First-principles data

[PBEsol on rescaled r²SCAN geometries] an extra B atom in amorphous Al60Ti40, in one cell, at the most stable site, with nearby atoms Al 2.19, Al 2.22, Al 2.25, Al 2.32, Ti 2.35, Ti 2.41, Ti 2.44, Ti 2.64 Å away, without zero-point energy (remark: not checked against measurements; a learned potential made the glass): E_s at the most stable site per atom (α-rhombohedral B reference) = -0.94 eV
[harmonic transition-state theory on RPBE//rev-vdW-DF2] reaction Ru(cymene)(tmm)* → Ru(CH2C(CH)CH2)(cymene)* + H* on Ru(0001) precovered with 1.9 tmm per nm², 1.59 nm² cell, cymene: p-cymene, tmm: trimethylenemethane (remark: the barrier may be too low, as DFT didn't follow the whole path; any barrier to entering the layer is left out; may be too fast, as any rise to the separated fragments isn't counted): log10 of the reactive uptake coefficient at 300 °C, excluding site blocking by the layer = -25.9
[LAK on r²SCAN geometries] amorphous In-Ga oxide (In:Ga = 3:1), O atom (bonded to 3 In; 3.92 Å from the defect) at an O vacancy with one H 3.2 Å away (charge -1; as H on metal; the missing O was bonded to 4 In; the metals nearest to the vacant site are In at 1.8 Å, In at 1.8 Å, In at 2.4 Å, In at 3.8 Å and In at 3.8 Å) (remark: such values missed their lab check; a learned potential made the glass; metals trap two of the electrons, and in HSE06 such forms are almost never as stable as charge +1): oxygen-17 quadrupolar coupling C_Q = 2.78 MHz
[r²SCAN] H at the Σ3(111)[1-10] symmetric tilt CTB of fcc Ir, interstitial, 1.3 solute atoms per nm² (remark: the solute's site lies off the boundary plane): nearest-neighbour H–Ir spacing (minimum) = 1.97 Å, net Bader charge of the H solute atom = -0.04 e, normal expansion relative to the clean grain boundary = 0.02 Å